When KNbO3 in P4mm is calculated with r²SCAN (remark: doubtful: the cells may differ in a second way, such as a distortion that only some of them made, so their differences needn't come from the stated change), the electron effective mass m* is 0.43 m_e. When MgCdSn2O6 in No. 146 is calculated with GGA-PBEsol, the average volume per atom is 12 Å3/atom. When Sr4SbAsBr2 in P21/m is calculated with HSE, the average volume per atom is 36 Å3/atom. We ran rev-vdW-DF2 on ZrMo2SnS8 in No. 10 (at p = 4 GPa) and found that its electronic DOS in a window of about ±0.4 eV centered on the Fermi energy is 0.327 states/eV per atom. When AlBr2I in No. 12 is calculated with rev-vdW-DF2, the formation energy per atom is -1.2 eV/atom. When elemental sulfur (S) in No. 154 (ε_biax = +4.5% in the (11-20) plane) is calculated with HSE06+D3 (remark: doubtful), the electron effective mass m* is 0.76 m_e. We ran MACE-MPA-0 (machine-learned potential) on Y3AsO6 in No. 148 (remark: without LO-TO splitting) and found that its maximum zone-center phonon frequency (no LO-TO splitting) is 530 cm⁻¹. We ran r²SCAN on Mg2Hf4CN in No. 164 and found that its electronic DOS in a window of about ±0.2 eV centered on the Fermi energy is 0.455 states/eV per atom. When TaFeNi2 in No. 123 is calculated with OFR2, the formation energy per atom is -0.2 eV/atom. When CrRuP in No. 62 (at p = 2.5 GPa) is calculated with r²SCAN, the strong-absorption onset (α = 10 μm⁻¹) is 0.990 eV, the reflectance R at λ = 589 nm is 54.72 %, the index of refraction at 589 nm is 4.831, the k at 589 nm is 2.946, the index of refraction at 193 nm is 1.940 and the k at 193 nm is 2.000. When Au2NiSn in P4/nmm is calculated with GGA-PBEsol, the lowest zone-center optical phonon frequency (negative if imaginary) is 24.95 cm⁻¹. We ran HSE12 on a sheet of PuBr3 and found that its net spin moment is 1.2 μ_B/atom. We ran MS1 on BaPdSb in No. 194 and found that its electronic DOS in a window of about ±0.2 eV centered on the Fermi energy is 0.821 states/eV per atom. We ran PBEsol+DMFT on W3MoSi2 in No. 42 (-2% [100] uniaxial strain) and found that its calculated bandgap energy is 0.0 eV. When TiZrVTe6 in No. 8 (ε_biax = +1.6% in the (001) plane) is calculated with HSE, the electronic DOS in a window of about ±0.2 eV centered on the Fermi energy is 0.187 states/eV per atom, the spin polarization near the Fermi level is 6.77 % and the maximum atom-resolved spin moment is 1.985 μB. When Cd4Se3Te in No. 8 (+2.4% (100) biaxial strain, out-of-plane dimension fixed) is calculated with vdW-DF-cx, the calculated direct band gap is 0.410 eV. We ran r²SCAN on zinc monosulfide (ZnS) in No. 186 (+2.4% strain along [11-20], no Poisson relaxation) and found that its mean nearest-neighbour distance is 2.346 Å, its minimum distance from S to its nearest neighbors is 2.345 Å and its maximum first-shell S–neighbour separation r_max is 2.359 Å. When IrCo3Al4 in No. 123 is calculated with r²SCAN, the C33 is 372.8 GPa, the C44 is 153.5 GPa, the isotropic Poisson ratio (VRH) is 0.239, the polycrystalline longitudinal sound velocity is 6.823 km/s, the aggregate shear-wave velocity V_S is 3.996 km/s and the Debye temperature from elastic constants is 578.7 K. When cubic perovskite BaNpO3 is calculated with TM (remark: doubtful), the electronic DOS in a window of about ±0.2 eV centered on the Fermi energy is 0.913 states/eV per atom and the spin polarization near the Fermi level is 100 %. We ran HSE06+D3 on CS2 in Pbcn (at 0.5 GPa) and found that its average volume per atom is 27 Å3/atom. We ran GGA-PBEsol on TiNbMo6 in No. 123 (shear strain of +3% between the [110] and [001] directions) and found that its electronic DOS in a window of about ±0.2 eV centered on the Fermi energy is 0.599 states/eV per atom, its strain-induced change in total energy is 3.389 meV atom⁻¹ and its shear component of the stress tensor is 2.216 GPa. We ran GGA-PBEsol on Ag9Cu in No. 47 and found that its lowest zone-center optical phonon frequency (negative if imaginary) is 31.83 cm⁻¹. We ran GGA-PBEsol on LaPtGe2 in No. 63 (+1.2% [010] uniaxial strain) and found that its electronic DOS in a window of about ±0.2 eV centered on the Fermi energy is 0.358 states/eV per atom, its strain-induced change in total energy is 1.028 meV atom⁻¹ and its longitudinal stress in uniaxial tension (+) or compression (−) is 1.326 GPa. We ran SevenNet-0 (machine-learned potential) on HfMn2Al5 in I4/mmm and found that its isotropic shear modulus μ (Hill approximation) is 38.12 GPa, its VRH Young's modulus is 101.4 GPa, its highest zone-center phonon frequency of the computed cell is 334.1 cm⁻¹, its isotropic Poisson ratio (VRH) is 0.330, its polycrystalline longitudinal sound velocity is 5.091 km/s and its aggregate shear-wave velocity V_S is 2.564 km/s.